First-principles data

Q: What does DFT (PBE) give for ordered AlP<sub>0.5</sub>Sb<sub>0.5</sub> (space group C2)?
A: The shear modulus (Hill average) is 36.15 GPa and the Young's modulus (Hill average) is 91.00 GPa.

Q: What does SevenNet-l3i5 (machine-learned potential) give for ordered W<sub>0.5</sub>Mo<sub>0.5</sub>Ge<sub>0.5</sub>Si<sub>1.5</sub> (space group Amm2)?
A: The shear modulus (Hill average) is 92.68 GPa and the Young's modulus (Hill average) is 243.0 GPa.

Q: What does MACE-MPA-0 (machine-learned potential) give for ordered CdZr<sub>0.5</sub>Ti<sub>0.5</sub>O<sub>3</sub> (space group R3)?
A: The shear modulus (Hill average) is 36.97 GPa, the Young's modulus (Hill average) is 98.93 GPa, the highest zone-centre vibration of the computed cell is 673.3 cm⁻¹, the energy of mixing from CdZrO3 and CdTiO3 in the R32 structure is -2.961 meV/atom, the Poisson's ratio (Hill average) is 0.338 and the longitudinal speed of sound in a polycrystal is 5.138 km/s.

Task: estimate the MACE-MPA-0+D3(BJ) (machine-learned potential) result for SiGeN2O (space group P21).
Answer: shear modulus (Hill average) 69.01 GPa, Young's modulus (Hill average) 163.9 GPa and energy of mixing from Si2N2O and Ge2N2O in the Cmc21 structure 2.088 meV/atom